Calculated properties

| Formula | Case | Method | Remark | Result |
|---|---|---|---|---|
| SiCl* on Ru(0001) | - | rev-vdW-DF2 | - | net adsorbate charge (Bader partitioning of the electron density) 0.38 e; work function change upon adsorption at one adsorbate per 1.02 nm² 0.10 eV; highest adsorbate normal-mode frequency (harmonic approximation) 587 1/cm |
| Al(C2H5)3I adsorbed on the (110) facet of Al3Ti with Al as the terminating layer | - | rev-vdW-DF2 | - | net adsorbate charge (Bader partitioning of the electron density) -0.78 e; work function change upon adsorption at one adsorbate per 1.4 nm² -0.14 eV; highest adsorbate normal-mode frequency (harmonic approximation) 3000 1/cm |
| CH3N(CH2)CH3* on Cu(111) | - | rev-vdW-DF2 | - | net adsorbate charge (Bader partitioning of the electron density) 0.13 e; work function change upon adsorption at one adsorbate per 0.9 nm² -1.15 eV; highest adsorbate normal-mode frequency (harmonic approximation) 3094 1/cm |
| SiCl3 on Si-terminated tetragonal MoSi2(112) with 12.1 preadsorbed O atoms per nm² | A = 1.24 nm² | rev-vdW-DF2 | the surface itself rearranges; the layer rearranges into a lower form than its reference; may include a further rebuilding of the surface | net adsorbate charge (Bader partitioning of the electron density) -0.21 e; adsorption-induced work function change -0.03 eV; highest adsorbate normal-mode frequency (harmonic approximation) 569 1/cm |
| RhF2* on Rh(111) | - | rev-vdW-DF2 | - | net adsorbate charge (Bader partitioning of the electron density) -0.63 e; work function change upon adsorption at one adsorbate per 1.01 nm² 0.03 eV; highest adsorbate normal-mode frequency (harmonic approximation) 455 1/cm |
| Mo(HI)(NH) adsorbed on Mo/N-terminated β-Mo2N(001) | - | rev-vdW-DF2 | - | net adsorbate charge (Bader partitioning of the electron density) -0.39 e; work function change upon adsorption at one adsorbate per 1.08 nm² -0.42 eV; highest adsorbate normal-mode frequency (harmonic approximation) 3376 1/cm |
| Mo((CH3)3CN) adsorbed on Mo(110) | - | rev-vdW-DF2 | a bond is so stretched that an adsorbate may be little more than its pieces; a ligand is bound by another atom than usual | net adsorbate charge (Bader partitioning of the electron density) -0.95 e; work function change upon adsorption at one adsorbate per 1.12 nm² -0.91 eV; highest adsorbate normal-mode frequency (harmonic approximation) 2999 1/cm |
| CH3C(O)CHC(CH2)O/CoSi(100) with mixed Co/Si termination | - | rev-vdW-DF2 | - | net adsorbate charge (Bader partitioning of the electron density) -1.62 e; work function change upon adsorption at one adsorbate per 1.17 nm² -0.20 eV; highest adsorbate normal-mode frequency (harmonic approximation) 3117 1/cm |
| AsMe3 adsorbed on hydroxylated α-Al2O3(0001), with 15.3 bridging OH per nm² | non-dissociative adsorption, θ = 0.73 nm⁻² | r2SCAN+rVV10 | - | Bader net charge on the adsorbed molecule or its fragments 0.04 e; adsorption-induced change in vacuum level, ΔE_vac -0.16 eV |
| adsorbed SF6 on bare W(110) | non-dissociative adsorption, θ = 0.88 nm⁻² | r2SCAN+rVV10 | at best metastable, as a reacted form is lower in r2SCAN+rVV10 | Bader net charge on the adsorbed molecule or its fragments -0.08 e; work function change upon adsorption -0.17 eV |
| Ti(CH3)CpCl2 adsorbed on Al-terminated γ-TiAl(110) | - | rev-vdW-DF2 | - | net adsorbate charge (Bader partitioning of the electron density) -1.84 e; work function change upon adsorption at one adsorbate per 1.37 nm² -0.07 eV; highest adsorbate normal-mode frequency (harmonic approximation) 3144 1/cm |
| AlF2* on Ir(111) | - | rev-vdW-DF2 | - | net adsorbate charge (Bader partitioning of the electron density) 0.65 e; work function change upon adsorption at one adsorbate per 1.03 nm² 0.58 eV; highest adsorbate normal-mode frequency (harmonic approximation) 831 1/cm |
| AlCl3 adsorbed on fluorinated rutile SnO2(110) with 4.7 terminal and 4.7 bridging F per nm² | non-dissociative adsorption, θ = 0.78 nm⁻² | r2SCAN+rVV10 | the gap nearly closes, so it's sensitive to the cell and method; at best metastable, as a reacted form is lower in r2SCAN+rVV10 | Bader net charge on the adsorbed molecule or its fragments 0.13 e; adsorption-induced change in vacuum level, ΔE_vac 0.57 eV |
| SiH(CH3)2* on Co(0001) | - | rev-vdW-DF2 | - | net adsorbate charge (Bader partitioning of the electron density) 0.11 e; work function change upon adsorption at one adsorbate per 0.85 nm² -0.66 eV; highest adsorbate normal-mode frequency (harmonic approximation) 3001 1/cm |
| GeH4 adsorbed on the hydroxylated monoclinic HfO2 (-111) surface (2.3 terminal OH/nm² and 2.3 bridging OH/nm²) | non-dissociative adsorption, θ = 0.76 nm⁻² | r2SCAN+rVV10 | - | Bader net charge on the adsorbed molecule or its fragments 0.03 e; adsorption-induced change in vacuum level, ΔE_vac -0.18 eV |
| amorphous SiO2 bearing 4.1 OH per nm², with adsorbed N2 | non-dissociative adsorption, θ = 0.69 nm⁻² | r2SCAN+rVV10 | one small patch, and a learned potential made the glass; the surface is metastable, as it has a lower form | Bader net charge on the adsorbed molecule or its fragments 0.01 e; adsorption-induced change in vacuum level, ΔE_vac 0.00 eV |
| SF6 adsorbed on Si(110), with one H on each top Si atom | coverage 0.80 per nm², intact | r2SCAN+rVV10 | - | Bader net charge on the adsorbed molecule or its fragments -0.02 e; adsorption-induced change in vacuum level, ΔE_vac -0.03 eV |
| C2H4 on NH2/NH-covered amorphous Si3N4 (4.3 and 4.3 per nm², respectively) | non-dissociative adsorption, θ = 0.86 nm⁻² | r2SCAN+rVV10 | one small patch, and a learned potential made the glass; the surface is metastable, as it has a lower form; at best metastable, as a reacted form is lower in r2SCAN+rVV10 | Bader net charge on the adsorbed molecule or its fragments -0.01 e; adsorption-induced change in vacuum level, ΔE_vac 0.00 eV |
| SiH2/NiSi(111) with mixed Ni/Si termination | - | rev-vdW-DF2 | - | net adsorbate charge (Bader partitioning of the electron density) 0.06 e; work function change upon adsorption at one adsorbate per 1.16 nm² -0.08 eV; highest adsorbate normal-mode frequency (harmonic approximation) 2112 1/cm |
| AlMe3 adsorbed on fluorinated MgO(111), with 13.1 bridging F per nm² | non-dissociative adsorption, θ = 1.09 nm⁻² | r2SCAN+rVV10 | - | Bader net charge on the adsorbed molecule or its fragments 0.04 e; adsorption-induced change in vacuum level, ΔE_vac 0.36 eV |
| CH3CO adspecies on the Si-terminated (011) surface of IrSi (cell axes b < a < c) | - | rev-vdW-DF2 | - | net adsorbate charge (Bader partitioning of the electron density) -0.57 e; work function change upon adsorption at one adsorbate per 1.57 nm² -0.27 eV; highest adsorbate normal-mode frequency (harmonic approximation) 3057 1/cm |
| H2S adsorbed on H-terminated Ge(100)-(2×1) with one H per dimer atom | non-dissociative adsorption, θ = 0.78 nm⁻² | r2SCAN+rVV10 | - | Bader net charge on the adsorbed molecule or its fragments -0.01 e; adsorption-induced change in vacuum level, ΔE_vac 0.00 eV |
| CH2CHCHC adsorbed on Si-terminated ZrSi2(021) (axes c < a < b) | - | rev-vdW-DF2 | - | net adsorbate charge (Bader partitioning of the electron density) -2.33 e; work function change upon adsorption at one adsorbate per 0.92 nm² -0.56 eV; highest adsorbate normal-mode frequency (harmonic approximation) 3077 1/cm |
| Al(CH3)2Cl2/Al3Sc(111) with mixed Al/Sc termination | - | rev-vdW-DF2 | some starts fell apart, so it may be short-lived | net adsorbate charge (Bader partitioning of the electron density) -0.82 e; work function change upon adsorption at one adsorbate per 1.16 nm² 0.13 eV; highest adsorbate normal-mode frequency (harmonic approximation) 3010 1/cm |
| Ti(N(CH3)2)Cl2 adsorbed on Si-terminated C54-TiSi2(111) precovered with 17.6 Si per nm² | A = 1.36 nm² | rev-vdW-DF2 | the surface itself rearranges; the layer rearranges into a lower form than its reference; the layer has a lower arrangement that the search missed; the search may have missed a lower arrangement of the layer | net adsorbate charge (Bader partitioning of the electron density) -0.26 e; adsorption-induced work function change 0.01 eV; highest adsorbate normal-mode frequency (harmonic approximation) 3051 1/cm |
| H2Se precursor or gas species adsorbed on hydroxylated anatase TiO2(001), terminal OH site density 4.7/nm² | non-dissociative adsorption, θ = 0.78 nm⁻² | r2SCAN+rVV10 | the real surface's reconstruction is left out | Bader net charge on the adsorbed molecule or its fragments 0.08 e; adsorption-induced change in vacuum level, ΔE_vac -0.14 eV |
| imidazole adsorbed on amorphous Si2N2O with 1.7 NH2, 3.4 OH and 3.4 NH per nm² | coverage 0.85 per nm², intact | r2SCAN+rVV10 | one small patch, and a learned potential made the glass; the surface is metastable, as it has a lower form | Bader net charge on the adsorbed molecule or its fragments 0.03 e; adsorption-induced change in vacuum level, ΔE_vac -0.28 eV |
| RuO4 adsorption on hydroxylated hexagonal La2O3(0001), OH coverage 10.0 nm⁻² | non-dissociative adsorption, θ = 0.83 nm⁻² | r2SCAN+rVV10 | one of several forms of this termination; the surface is metastable, as it has a lower form | Bader net charge on the adsorbed molecule or its fragments -0.92 e; adsorption-induced change in vacuum level, ΔE_vac 1.04 eV; absolute value of the Hirshfeld magnetic moment on the adsorbate 0.98 Bohr magnetons |
| Cu(hfac)(vtms) adsorbed on Al-terminated θ-CuAl2(001) precovered with 5.5 CH3 per nm² | 1.83 nm² cell, hfac: hexafluoroacetylacetonate, vtms: vinyltrimethylsilane, SiC5H12 | rev-vdW-DF2 | the surface itself rearranges; the layer rearranges into a higher form than its reference, and a lower one may exist; it may split as it lands | net adsorbate charge (Bader partitioning of the electron density) -2.23 e; adsorption-induced work function change -0.05 eV; highest adsorbate normal-mode frequency (harmonic approximation) 3113 1/cm |
| (CH3)3CNH/HfN(100) with mixed Hf/N termination | - | rev-vdW-DF2 | the program warned about an electronic state | net adsorbate charge (Bader partitioning of the electron density) -0.66 e; work function change upon adsorption at one adsorbate per 1.03 nm² -0.08 eV; highest adsorbate normal-mode frequency (harmonic approximation) 3332 1/cm |
| Ti(N(CH3)2)2N adsorbed on N/Ti-terminated TiN(100) | - | rev-vdW-DF2 | - | net adsorbate charge (Bader partitioning of the electron density) -0.67 e; work function change upon adsorption at one adsorbate per 1.07 nm² 0.03 eV; highest adsorbate normal-mode frequency (harmonic approximation) 3022 1/cm |
| O3 adsorbed on a free monolayer of MoS2, with one top S in 16 missing | coverage 0.72 per nm², intact | r2SCAN+rVV10 | at best metastable, as a reacted form is lower in r2SCAN+rVV10 | Bader net charge on the adsorbed molecule or its fragments -1.17 e; adsorption-induced change in vacuum level, ΔE_vac 0.12 eV |